First-principles data

## lithium yttrium molybdate (LiYMo2O8) in I-4
r²SCAN results
E_form: -2.61 eV per atom

## chalcostibite-type copper antimony diselenide
r2SCAN+D4 results
E_form: -0.16 eV per atom
measured: formation enthalpy -98.5 kJ/mol (298 K, EMF)